First-principles data

Formula & Space group & Functional & Result \\
\hline
LaAlGe & P-6m2 & r²SCAN & mean net atomic charge of La from Bader analysis 1.34 e; mean net atomic charge of Al from Bader analysis 0.94 e; mean net atomic charge of Ge from Bader analysis -2.28 e \\
Ni2Cu3Zn4 & C2/m & r²SCAN & N(E_F) 0.29 per eV per atom \\
Rb₄Ce₃NpS₈ (rubidium cerium neptunium sulfide) & R3̄m & r²SCAN+rVV10 & magnetization M 0.44 μB/atom \\
Rb₄PoS & R3̄m & r²SCAN+rVV10 & calculated E_g^dir (with SOC) 1.28 eV \\
GdAcV2O8 & I-4m2 & r²SCAN & electron density-of-states effective mass 0.80 m_e; effective density of states at the conduction band edge at 300 K 1.8e+19 cm⁻³; energy offset of the next same-spin conduction band 0.58 eV; energy distance to the bottom of the conduction band of opposite spin 0.07 eV; effective mass (holes) 1.9 m_e; density of states effective mass of holes 6.6 m_e \\
BaPtP₂O₇ & Pnma & r²SCAN & energy separation between the two highest valence bands 0.00 eV \\
Zn₂V₄O₉ (zinc vanadium oxide) & P1̄ & r²SCAN+U & incompressibility 203 GPa \\
Cs2KCd2Br7 & I4/mmm & r²SCAN+rVV10 & magnitude of the K quadrupole coupling constant 0.254 MHz; K NQR frequency ν_NQR (highest line) 0.127 MHz; electric field gradient V_zz at Cd -2.55 ×10²¹ V/m²; EFG asymmetry parameter η at the Cd site 0.00 \\
Li₅Hg₄Pb intermetallic & P4/mmm & r²SCAN & mean net atomic charge of Li from Bader analysis 0.87 e; mean net atomic charge of Hg from Bader analysis -0.89 e; mean net atomic charge of Pb from Bader analysis -0.77 e \\
Y₂FeGaC (yttrium iron gallium carbide) & P4/mmm & r²SCAN & ε″ (interband, 3 eV) 12; ε″ (interband, 5 eV) 5.0 \\
Ca₂(O₂)F₂ & C2/m & r²SCAN & oxygen 2p occupation number per atom 4.7; barycentre of the filled part of the O 2p band referenced to the valence band edge E_v -3.23 eV; fluorine 2p occupation number per atom 5.8; barycentre of the filled part of the F 2p band referenced to the valence band edge E_v -4.49 eV \\
CaFeB₁₄ (calcium iron boride) & Imma & HSE & calculated energy gap 1.44 eV \\
Ba₂MgAu₄Zn₃ intermetallic & P4̄m2 & r²SCAN & mean atomic volume 23.3 Å3/atom \\
HfIrAl intermetallic & Pnma & r²SCAN & reflectance dip wavelength 480 nm; R_min at the reflectivity dip 46 % \\
LaCe₂PbSn₆ intermetallic & Cmmm & r²SCAN & enthalpy of formation -0.62 eV per atom \\
Li2AgZrF8 & I-4 & r²SCAN & electron density-of-states effective mass 19 m_e; effective density of states at the conduction band edge at 300 K 2e+21 cm⁻³; effective mass (holes) 17 m_e; density of states effective mass of holes 17 m_e; effective density of states at the valence band edge at 300 K 1.8e+21 cm⁻³; separation of the two highest valence bands in the VBM spin channel 0.00 eV \\
C₁₆H₂₈Cl₂N₄NiO₈ & P1̄ & r²SCAN+rVV10 & carbon 2p occupation number per atom 2.8; barycentre of the filled part of the C 2p band referenced to the valence band edge E_v -5.53 eV; oxygen 2p occupation number per atom 4.7; barycentre of the filled part of the O 2p band referenced to the valence band edge E_v -3.90 eV; chlorine 3p occupation number per atom 1.4; barycentre of the filled part of the Cl 3p band referenced to the valence band edge E_v -8.47 eV \\
Nb₆Pd₅Au intermetallic & Immm & r²SCAN & unscreened free-carrier plasma energy ħω_p 5.97 eV; smallest eigenvalue of the unscreened plasma frequency tensor 5.91 eV; lowest plasmon frequency 12.79 eV; Q_LSP (−ε′/ε″) at 633 nm 0.74; absorptance averaged over the solar spectrum in the opaque limit 33 %; visible light transmittance of a 10 nm film 24 % \\
ScPd5Au2 & Pbam & r²SCAN & mean atomic volume 15.9 Å3/atom \\
Ca2Zn4Ge3Si & P-4m2 & r²SCAN & silicon 3p occupation number per atom 3.4; silicon 3p band centre (filled states only, Fermi level at zero) -3.57 eV \\
Ba4RhI2Cl & P2/m & r²SCAN+rVV10 & unscreened plasma frequency 2.30 eV; rms Fermi velocity ⟨v_F²⟩^(1/2) 3.59 ×10⁵ m/s; product of electrical resistivity ρ and carrier mean free path λ 34.9 ×10⁻¹⁶ Ω m²; smallest principal plasma frequency 1.07 eV; maximum plasma frequency 3.49 eV; product of resistivity and electron mean free path along the most favourable axis 15.9 ×10⁻¹⁶ Ω m² \\
Ba₆Mg₅Ag intermetallic & Cmmm & r²SCAN & mean net atomic charge of Ba from Bader analysis 0.94 e; mean net atomic charge of Mg from Bader analysis -0.86 e; mean net atomic charge of Ag from Bader analysis -1.30 e \\
C₁₄H₁₅N₃O & P2₁ & r²SCAN+rVV10 & 46 component of the elastic stiffness tensor in Voigt notation -2.3 GPa \\
Rb₃Sc₂CrTe₆ (rubidium scandium chromium telluride) & C2/m & r²SCAN+rVV10 & Cr-site μ_spin magnitude (incl. SOC) 3.24 μB; net spin moment μ_S from a spin-orbit calculation 3.01 μB per formula unit \\
BaYZn2Ge2 & P-3m1 & r²SCAN & ε″ (interband, 0.5 eV) 5.9; ε″ (interband, 0.75 eV) 3.1; ε″ (interband, 1 eV) 4.5; ε″ (interband, 1.25 eV) 12; ε″ (interband, 1.5 eV) 26; ε″ (interband, 2 eV) 17 \\
GaAl3 & Pmmm & r²SCAN & electric field gradient V_zz at Ga 2.21 ×10²¹ V/m²; EFG asymmetry parameter η at the Ga site 0.10; magnitude of the Ga quadrupole coupling constant 9.13 MHz; Ga NQR frequency ν_NQR (highest line) 4.57 MHz \\
Ca₆N₂Se₃ & R3̄c & r²SCAN & shortest Ca–N distance 2.34 Å; shortest Ca–Se distance 3.02 Å \\
CrMnCoGe (chromium manganese cobalt germanide) & F4̄3m & r²SCAN & site-projected magnetic moment of Cr 2.71 μB; site-projected magnetic moment of Mn -2.30 μB; site-projected magnetic moment of Co 1.48 μB \\
KNiP₃O₉ & R3 & r²SCAN+U & magnetic polarization J 0.11 T \\
AlRu₂O₆ (aluminum ruthenium oxide) & P321 & r²SCAN & Pugh's ratio B/G 1.85; longitudinal sound velocity 8.34 km/s; transverse acoustic velocity 4.68 km/s; average sound velocity 5.20 km/s; characteristic Debye temperature Θ 724 K; minimum lattice thermal conductivity 2.1 W m⁻¹ K⁻¹ \\
EuUTe4 & Imm2 & r²SCAN+rVV10 & mean net atomic charge of Eu from Bader analysis 1.46 e; mean net atomic charge of U from Bader analysis 1.73 e; mean net atomic charge of Te from Bader analysis -0.80 e \\
Y₁₂Ni₆Sn intermetallic & Im3̄ & r²SCAN & d(log moment)/d(log volume) 3.57; inverse volume compressibility 60.5 GPa \\